DFT results

Calculations on monoclinic AlGaTeSSe (Pc) (+3.38% shear, axes [100] and [010]) with r²SCAN yield a mean distance to the nearest neighbour of 2.380 Å, a shortest distance from Al to its first shell of neighbours of 2.268 Å and a longest distance from Al to its first shell of neighbours of 2.669 Å.
With AM05, we obtain for Mg4VO5 (I4/m) (spins up-up-down) a magnetic moment of 0.10 μB/atom.
With r2SCAN+D3(BJ), we obtain for Mg2Al2S2Se3 (P-3m1) an electron effective mass of 0.39 m_e.
Calculations on tetragonal Pt<sub>3</sub>Mg (I4/mmm) with MACE-MPA-0 (machine-learned potential) (remark: without LO-TO splitting) yield a highest zone-center phonon of 254 cm-1.
Calculations on monoclinic lead thiosilicate (P2<sub>1</sub>/m) with optB88-vdW yield an electron effective mass of 0.36 m_e.
Calculations on tetragonal ZnY<sub>2</sub>SiN<sub>4</sub> (I-42m) with SevenNet-0 (machine-learned potential) yield an elastic constant C44 of 41.01 GPa, a Poisson's ratio (Hill average) of 0.379, a longitudinal speed of sound in a polycrystal of 5.983 km/s, a transverse speed of sound in a polycrystal of 2.645 km/s and an elastic Debye temperature of 362.9 K.
Calculations on ReW3O12 (Im-3m) with PBEsol yield a calculated band gap of 0.00 eV.
With PET-OMat-S (machine-learned potential), we obtain for MgNa2SiSe4 (I-42m) an elastic constant C44 of 2.56 GPa and a Poisson's ratio (Hill average) of 0.398.